First-principles data

- GeTaY (No. 129): HSEsol+SOC DOS within ~0.2 eV of EF 0.837 states/eV per atom
- InNb3(110) (No. 123), 4.8 Å thick film: HSE12s theoretical bandgap energy 0.00 eV [experiment: bulk InNb3 (Pm-3n): band gap = 0 eV (a metal, no gap)]